Calculated properties

[HSE06] alpha-quartz SiO2 (space group P3221), C on Si's site, charge -1, spin 1/2, about C1 symmetry, nucleus: O with 2 Si at 1.60 to 1.61 Å, 3.78 Å from the atom with the most spin (remark: this charge is never the stable one): isotropic hyperfine parameter a for ¹⁷O = -7.84 MHz, ¹⁷O dipolar hyperfine coupling T (A∥ = a_iso + 2T) = -0.61 MHz, electric quadrupole interaction constant eQV_zz/h of O-17 = -5.83 MHz, electric field gradient asymmetry parameter = 0.03, local spin population from Voronoi analysis = 0.004 electrons, local s-channel spin population (PAW-sphere projection) = 0.001 electrons
[HSE06 on r2SCAN geometries] a-In–Ga–Zn–O with cation ratio In:Ga:Zn = 4:1:1, In atom (neighbours O at 2.04, 2.08, 2.09 and 2.09 Å; H at 2.21 Å; nearest metal Zn at 3.12 Å; 2.21 Å from the defect) at interstitial H (charge 0; as H on metal; nearest metals Zn at 2.0 Å, In at 2.2 Å, Zn at 2.6 Å, In at 2.8 Å and In at 3.1 Å) (remark: a learned potential made the glass; the structure isn't a minimum in HSE06; this method's Ga and In couplings were 30 to 70% too small in two measured radicals; the isotropic part lacks core polarization; this form is never the stable one in HSE06): isotropic part of the ¹¹⁵In hyperfine tensor = -300 MHz, principal value of A(¹¹⁵In) with the smallest magnitude = -276 MHz, intermediate-magnitude principal value of the ¹¹⁵In hyperfine tensor = -309 MHz, principal ¹¹⁵In hyperfine coupling constant of greatest magnitude = -315 MHz
[ωB97M-V//ωB97X-D3(BJ)] the gas-phase ion-pair formation e⁻ + PbH → Pb⁺ + H⁻ + e⁻ (remark: not checked against measurements): thermodynamic energy threshold E_thr at 0 K = 8.14 eV
[r2SCAN+rVV10] GaN(11-20) clean surface, reaction H2O(g) → OH* + H* (dissociative adsorption; OH goes to the Ga atom and H to the N atom) at two bonded surface atoms (bare Ga and bare N), 1.14 nm² supercell: Bader charge on the reacting N atom in the transition state = -1.62 e, Bader charge on the reacting Ga atom in the transition state = 1.71 e, Bader charge on the reacting O atom in the transition state = -1.20 e, Bader charge on the reacting H atom in the transition state = 0.55 e